Task: estimate the r²SCAN+rVV10 result for a surface Al atom (bonded to 6 Ni and 4 Al, and to C of the adsorbate; level with the adsorbate-free surface's top heavy atom) beside reacted GaEt3 (split into C4H10Ga (on Al and Ni) and C2H5 (on Al and Ni)) on pristine NiAl (110) facet (surface concentration Γ = 1.08 nm⁻²) (remark: other products may be lower).
Answer: shortest Al-Ni bond distance 2.45 Å, longest Al–Ni bond 2.53 Å, smallest bonded Al–Al distance 2.88 Å, longest Al–Al bond 2.94 Å and r(Al_surf–C_ads) 2.13 Å

Task: estimate the r²SCAN on HSE06 geometries result for Ag on Si's site next to interstitial H in diamond cubic Si (Fd-3m) (charge +1, spin 1/2, about C1 symmetry, nucleus: Si with 3 Si at 2.32 to 2.35 Å and 1 Ag at 2.52 Å, with the most spin).
Answer: local spin population from Voronoi analysis 0.282 electrons

Q: What does harmonic transition-state theory on optB88-vdW//rev-vdW-DF2 give for SiH3OC(CH3)(CHC(CH3)(O))* → acac* + SiH3* on the Si-terminated PtSi(011) surface (b < a < c) (acac: acetylacetonate) (remark: the same calculation in rev-vdW-DF2 missed its lab check on barriers; a lower, chelated state may have been missed; the saddle is mainly another motion than the bond's breaking)?
A: The log10 of the forward rate coefficient in s⁻¹ at 200 °C is 1.0, the log10 of the forward rate coefficient in s⁻¹ at 300 °C is 3.1 and the log10 of the forward rate coefficient in s⁻¹ at 400 °C is 4.6.

Task: estimate the one-shot HSE06 on r²SCAN+rVV10 orbitals and geometries result for a polar o-phase (Pca21) HfO2 (001) film with 6 layers of metal ions and vacuum on both sides (polar axis along c, under +1.5% biaxial strain, clean surfaces labeled by the as-cut polarization) (remark: not checked against measurements; the film left that phase as it relaxed, and what it became depends on the search; the k-mesh can miss a band edge).
Answer: ionization energy (IE) of the surface toward which the polarization points 8.05 eV, ionization energy of the negative polar surface 8.05 eV, electron affinity (positive polarization face) 2.65 eV, P− surface electron affinity 2.65 eV and theoretical band gap Eg (counting any surface states) 5.40 eV

Q: What does r²SCAN give for Sc replacing Al at the coincidence interface between Al3Sc(111) and Ru(0001) (substituting on the most compressed Al site, one antisite atom per 0.87 nm², matched at 3:13 surface cells, rotated by 16.1°, Ru strained by 2.7% and 2.7%) (remark: not checked against measurements; an idealized interface, with no sites tried inside the Ru)?
A: The segregation energy E_seg (zero: solute substituting in bulk Al3Sc, negative: bound) is -0.33 eV.

Task: estimate the PBEsol on HSE06 geometries result for C incorporated on the O sublattice (C_O) in sapphire (Al2O3) (charge +1, spin 1/2, about C1 symmetry, nucleus: Al with 5 O at 1.87 to 2.02 Å and 1 C at 1.94 Å, 1.94 Å from the atom with the most spin) (remark: this charge is never the stable one; the isotropic part lacks core polarization).
Answer: ²⁷Al isotropic hyperfine coupling constant -31.3 MHz and axial hyperfine coupling constant b of ²⁷Al with A∥ = a + 2b 0.46 MHz

Task: estimate the r²SCAN+rVV10//rev-vdW-DF2 result for the surface step AlH(CH3)2Cl* + RuCl(CO)3* → Al(CH3)2Cl* + RuHCl(CO)3* on the aluminum-terminated (100) face of RuAl (remark: this method puts whole depositions too far uphill).
Answer: reaction energy with each species adsorbed separately 0.45 eV

Task: estimate the PBE0-D3(BJ) result for gaseous [GaMe2(OAc)]2.
Answer: central-atom-to-ligand Ga-C distance 1.954 Å, central-atom-to-ligand Ga-O distance 1.970 Å, intrinsic atomic orbital (IAO) charge of the central Ga atom 1.00 e, q_Bader(Ga), central atom 1.57 e and d(M···M), M = central atom 4.315 Å

Task: estimate the ωB97M-V//ωB97X-D3(BJ) result for the gas-phase dissociation Sc(vinyl)Cl2⁺ (rearranged) → Sc(vinyl)Cl + Cl⁺ (remark: not checked against measurements).
Answer: ΔE_diss(0 K) 9.12 eV

Task: estimate the optB88-vdW//rev-vdW-DF2 result for SiCl3I adsorbed on Si-terminated NbSi2(10-12) (remark: the same calculation in rev-vdW-DF2 missed its lab check on binding energies).
Answer: harmonic Gibbs free energy of adsorption at 10 Pa and 200 °C 0.65 eV, harmonic Gibbs free energy of adsorption at 10 Pa and 300 °C 0.90 eV and harmonic Gibbs free energy of adsorption at 10 Pa and 400 °C 1.14 eV

Task: estimate the r²SCAN+rVV10 result for P42/nmc-phase HfO2 whose cation sites are 6.25% Yb and whose O sites are 1.56% vacant, the vacancies compensating the dopant (fully relaxed, single Hf30Yb2O63 SQS).
Answer: mean Bader charge on Yb atoms 2.24 e, mean Bader charge on Hf atoms 2.74 e and mean Bader charge on O atoms -1.37 e

Q: What does PBEsol on r²SCAN geometries give for an extra Cu atom in amorphous SiO2 of low density (charge +1, mean over cells) (remark: not checked against measurements; the glass is a bond-switching model)?
A: The ΔE‡ for 10 Å migration from the lowest-energy site is 0.79 eV.

Task: estimate the rev-vdW-DF2 result for *NH2N → *NH2 + *N over Ir(211).
Answer: breaking N–N bond length in the transition state 1.97 Å, modulus of the imaginary harmonic frequency of the transition structure on a rigid slab 357 cm-1, total net Bader charge of the adsorbed species in the TS geometry -0.61 e and change in forward activation energy on including zero-point energy -0.06 eV

Task: estimate the B2GP-PLYP-D3(BJ)//ωB97X-D3(BJ) result for the gas-phase ion-pair formation e⁻ + TaCpCl4 → TaCl4⁺ + Cp⁻ + e⁻ (remark: not checked against measurements).
Answer: reaction threshold energy from thermochemistry at 0 K 8.39 eV

Q: What does r²SCAN+rVV10 give for one Ti atom on free-standing monolayer InSe with one Se vacancy in the upper face (remark: this method missed its lab check)?
A: The relative energy of the permeation transition state (reference: isolated atom) is -2.80 eV, the relative energy of the pass-through transition state (zero: Ti atom in its bulk) is 2.07 eV and the saddle-point energy for permeation through the sheet, relative to an adatom on the pristine sheet is -1.20 eV.

Q: What does r²SCAN+rVV10 give for the reaction N-H* + ZrCl4 → N-ZrCl3* + HCl (first ligand exchange) on α-cristobalite SiO2(101) with 4.9 NH2 per nm² (1.63 nm² cell) (remark: the surface is metastable, as it has a lower form)?
A: The highest occupied orbital energy E_HOMO of the unreacted slab (vacuum level at zero) is -5.93 eV, the E_LUMO − E_vac of the slab before reaction is -0.50 eV and the μz(TS) − μz(initial surface) per cell with z pointing out of the surface is -1.58 e Å.

Task: estimate the harmonic transition-state theory on rev-vdW-DF2 result for dissociation of adsorbed NHNH into 2 adsorbed NH on Rh(211) (remark: this method missed its lab check on barriers).
Answer: log10 of the forward rate coefficient in s⁻¹ at 200 °C 5.8, log10 of the forward rate coefficient in s⁻¹ at 300 °C 7.1, log10 of the forward rate coefficient in s⁻¹ at 400 °C 8.1, log10 of the site-normalized backward rate constant in s⁻¹ at unit coverages, 300 °C -3.1 and log10 of the reactive sticking coefficient at 300 °C 0.0

Q: What does ωB97M-V/SMD//B3LYP-D4 give for the aqueous cleavage of the Si-O bond of Si(OH)3-OGa(OH)2(H2O) (a cluster model of a silicate of Ga) by H3PO4 (3 further explicit waters, etchant at 1 mol/L, associative path) (remark: this method missed its lab check; the metal has fewer neighbors than in many solids, so may react far more easily than its film; the metal may hold too few waters; forms with a further bridge, which can be much lower, were left out)?
A: The Gibbs energy of activation at 25 °C taken as the largest increase from the reactants or any preceding minimum is 65.9 kJ mol⁻¹ and the log10(k_Eyring/s⁻¹) per bond at 25 °C with 1 mol/L etchant is 1.2.

Q: What does rev-vdW-DF2 give for CH2NC on MnP-type RhSi(011), Si-terminated, in the b < a < c axis setting (remark: this method missed its lab check)?
A: The E_f [CH4(g)/NH3(g)/H2(g) reference] is 3.21 eV.

Q: What does LAK + Boltzmann transport give for C-covered hcp Ru(10-11), coverage of one C atom per surface cell (as-cut d12 = 0.34 Å, 105 Å² surface cell) (remark: the same calculation in r2SCAN missed its lab check)?
A: The diffuse scattering fraction 1 - p (0 for specular scattering) is 0.642, the one surface's contribution to (ρ − ρ0)d in a thick film, averaged over all current directions is 5.77 μΩ cm nm, the excess resistivity × film thickness per surface, thick-film limit, for current flow along [1-210] is 5.42 μΩ cm nm, the excess resistivity × film thickness per surface, thick-film limit, for current flow along [10-1-2] is 6.12 μΩ cm nm, the diffuse scattering cross section per defect is 12.3 Å² and the ρt (defective) − ρt (clean), scaled to an areal defect density of 1 nm⁻² is 1.10 μΩ cm nm.

Q: What does CCSD(T) with measured sublimation enthalpies and rev-vdW-DF2's formation energy of the solid give for the reaction Ta(CH3O)5(g) + 2 SiH2I2(g) → TaSi2(s) + 5 CO(g) + 15/2 H2(g) + 4 HI(g)?
A: The enthalpy change of the reaction at 298 K is 9.34 eV.

Task: estimate the r²SCAN-D4//ωB97X-D3(BJ) result for the gas-phase dissociative electron attachment e⁻ + GeF4(NMe3) → GeF3(NMe3)⁻ (as loosely held pieces) + F (remark: not checked against measurements).
Answer: reaction threshold energy from thermochemistry at 0 K 2.31 eV

Task: estimate the r²SCAN+rVV10 result for the reaction N(g) → N(surface) on initially bare Ni(100), after adsorbing 16.7 N per nm² (0.96 nm² cell) (remark: this method missed its lab check; a rebuilt layer, which a real surface needn't reach; its electronic state is in doubt).
Answer: avg. reaction energy, zero to current coverage -5.12 eV

Task: estimate the r²SCAN on r²SCAN+rVV10 geometries result for a C atom (in C10H9Ru; bonded to H, 2 C and Ru; one of 9 alike) of the adsorbed product of the step RuCp2 → C10H9Ru* + H* (RuCp2 dissociates at a C-H bond of a ring) on bare Pt(111) (coverage 0.94 per nm²) (remark: the program warned about the relaxation's electronic state; the product may have lower forms; a charge-transfer final state, so the main line may lie higher).
Answer: final-state Bader charge of C, including the core-hole charge -1.23 e and screening electrons gained by the adsorbate with the core hole (Bader count, which overstates charge transfer) 0.69